rhombohedral W$_{2}$VN$_{3}$ in R32, no. 155 by PBE → density of states within about 0.2 eV of the Fermi level 0.556 states/eV per atom, Drude plasma energy (mean over directions) 6.102 eV, Drude plasma energy (in the basal plane) 5.886 eV, Drude plasma energy (along c) 6.513 eV, resistivity times mean free path, ρλ (mean over directions) 6.867 10⁻¹⁶ Ω m², resistivity times mean free path, ρλ (in the basal plane) 7.320 10⁻¹⁶ Ω m²
MgCd2Te3 in P3m1 by PBE+D3 → volume 34.0 Å³/atom
WMo in P2/m, +1% biaxial strain in the (001) plane by EAM (force field) → volume 16.0 Å³/atom
L12 Au$_{3}$Pd by EAM (force field) → bulk modulus 174 GPa